Crystal; Space group; Functional; Lowest optical phonon at the zone centre (negative if imaginary) [cm⁻¹]
HfRu3B; #221; r2SCAN meta-GGA; 130.2
Pb8SSe6Te; #65; r2SCAN meta-GGA; 21.01